PtZn3 [Pm-3m], Co substituting for Pt, 1 in 8
functional: r2SCAN
substitution energy: 1.76 eV

CeSb [Fm-3m], Pb substituting for Sb, 1 in 16
functional: PBEsol
substitution energy: 1.44 eV

wurtzite GaN, vanadium replacing gallium, substituted fraction x = 1/24
functional: r2SCAN+D3(BJ)-ATM
substitution energy: 0.09 eV

TlInBr₃ [R3], gallium replacing thallium (Ga_Tl) (site 1 of 2), substituted fraction x = 1/6
functional: WC
remark: doubtful: it includes the strain energy of another functional's geometry
substitution energy: 0.73 eV

In3Al5P8 [R3m], Ni substituting for Al (site 4 of 5), 1 in 20
functional: r2SCAN+rVV10
substitution energy: 2.66 eV

InGaS₃ [P6₁], ruthenium replacing indium (Ru_In), substituted fraction x = 1/6
functional: PBEsol
remark: doubtful
substitution energy: 1.89 eV

triclinic CuWO4 [P-1], Ru substituting for Cu, 1 in 4
functional: vdW-DF-C09
remark: not the ground state; doubtful: it includes the strain energy of another functional's geometry
substitution energy: -1.41 eV

La2SiO5 [P21/c], Hf substituting for La (7-fold site), 1 in 8
functional: HSE06
remark: doubtful: two programs disagree under PBEsol
substitution energy: 2.68 eV

Ti6N [P-31m], O substituting for N, 1 in 4
functional: HSE06
substitution energy: -1.73 eV

Ta₂RhAl₃ [P6₃/mmc], vanadium replacing tantalum, substituted fraction x = 1/12
functional: HSE06
substitution energy: 0.76 eV

delafossite CuAlO₂ [R3̄m], mercury replacing aluminum (Hg_Al), substituted fraction x = 1/7
functional: r2SCAN
remark: doubtful
substitution energy: 9.29 eV

Ba₃Hf₂O₇ [I4/mmm], yttrium replacing barium (Y_Ba) (9-fold site), substituted fraction x = 1/6
functional: MACE-MPA-0 (machine-learned potential)
substitution energy: -0.23 eV

MnGaGe [P4/nmm], Cu substituting for Ge, 1 in 8
functional: HSE06
remark: doubtful: it includes the strain energy of another functional's geometry
substitution energy: 0.18 eV

HfTa₂Ge₂ [P4/mbm], antimony replacing germanium (Sb_Ge), substituted fraction x = 1/12
functional: r2SCAN
substitution energy: 1.78 eV

VAu₆Cu [Pmmm], platinum replacing copper (Pt_Cu), substituted fraction x = 1/4
functional: r2SCAN
substitution energy: 0.05 eV

L12 Ag₃In, palladium replacing indium (Pd_In), substituted fraction x = 1/8
functional: HSE06
remark: doubtful
substitution energy: -0.37 eV

Ru2Al3 [I4/mmm], Cu substituting for Ru, 1 in 10
functional: HSE06
substitution energy: 1.67 eV

WAl₁₂ [Im3̄], zirconium replacing aluminum (Zr_Al), substituted fraction x = 1/24
functional: r2SCAN
substitution energy: -0.03 eV

Ga₃Al₂As₃Sb₂ [C2], germanium replacing arsenic (Ge_As) (next to 4 Al), substituted fraction x = 1/9
functional: r2SCAN
remark: doubtful
substitution energy: 1.71 eV

Ti5Se4 [I4/m], W substituting for Ti (7-fold site), 1 in 15
functional: PET-OMat-S (machine-learned potential)
substitution energy: 2.06 eV

beta′-MoO₃, zirconium replacing molybdenum (Zr_Mo) (site 2 of 2), substituted fraction x = 1/8
functional: MS1
remark: doubtful: it includes the strain energy of another functional's geometry
substitution energy: -0.96 eV

Au₆Zn₈Sn [R3̄], nickel replacing zinc (Ni_Zn) (6-fold site), substituted fraction x = 1/16
functional: r2SCAN
remark: doubtful: it includes the strain energy of another functional's geometry
substitution energy: 1.04 eV

Hf₄AlC₂Sb [P6̄m2], bismuth replacing antimony (Bi_Sb), substituted fraction x = 1/4
functional: r2SCAN
substitution energy: 0.75 eV

WZ InAs, silicon replacing indium (Si_In), substituted fraction x = 1/18
functional: r2SCAN+SOC
remark: doubtful: it includes the strain energy of another functional's geometry
substitution energy: 1.35 eV

Mg₃Zn₈Al [R3m], germanium replacing aluminum (Ge_Al), substituted fraction x = 1/4
functional: SevenNet-l3i5 (machine-learned potential)
substitution energy: 0.32 eV

In4Ga3Sb7 [Cm], Zn substituting for In (site 1 of 4), 1 in 12
functional: HSE06
substitution energy: 0.42 eV

YPt₂Al₃ [P3̄m1], zinc replacing aluminum (Zn_Al), substituted fraction x = 1/27
functional: TM
remark: doubtful: it includes the strain energy of another functional's geometry
substitution energy: 0.45 eV

La₂Pt₃GaSi₄ [C222], strontium replacing lanthanum (Sr_La), substituted fraction x = 1/6
functional: r2SCAN
substitution energy: 1.16 eV

Al2TiO5 [Cmc21], Zn substituting for Al (site 1 of 2), 1 in 12
functional: r2SCAN
substitution energy: 6.30 eV

Mg2Cd3S4Se [Imm2], P substituting for S (site 2 of 4), 1 in 20
functional: PBEsol
substitution energy: 2.57 eV

Zr₃CN₂ [P6̄m2], phosphorus replacing nitrogen (P_N) (site 1 of 2), substituted fraction x = 1/12
functional: SevenNet-l3i5 (machine-learned potential)
substitution energy: 1.43 eV

FeIr₄ [C2/m], copper replacing iron (Cu_Fe), substituted fraction x = 1/6
functional: r2SCAN
substitution energy: 0.64 eV